First-principles data

Calculations on Ca₃Cu₄Sn₄ (space group C2/m) with r2SCAN yield a states at the Fermi level per eV per atom of its element (Ca 3d) of 0.39, a states at the Fermi level per eV per atom of its element (Cu 3d) of 0.11, a states at the Fermi level per eV per atom of its element (Sn 5s) of 0.030 and a states at the Fermi level per eV per atom of its element (Sn 5p) of 0.65.
With r2SCAN, we obtain for Pt₄AgBi (space group F4̄3m) a states at the Fermi level per eV per atom of its element (Pt 5d) of 0.69, a states at the Fermi level per eV per atom of its element (Ag 4d) of 0.057, a states at the Fermi level per eV per atom of its element (Bi 6s) of 0.010 and a states at the Fermi level per eV per atom of its element (Bi 6p) of 0.61.
Calculations on Ba2AgSn (space group P21/m) with r2SCAN yield a states at the Fermi level per eV per atom of its element (Ba 5d) of 0.66, a states at the Fermi level per eV per atom of its element (Ag 4d) of 0.039, a states at the Fermi level per eV per atom of its element (Sn 5s) of 0.034 and a states at the Fermi level per eV per atom of its element (Sn 5p) of 0.68.
Calculations on LuCu₂ (space group Imma) with r2SCAN yield a states at the Fermi level per eV per atom of its element (Lu 5d) of 0.84, a states at the Fermi level per eV per atom of its element (Lu 4f) of 0.002 and a states at the Fermi level per eV per atom of its element (Cu 3d) of 0.072.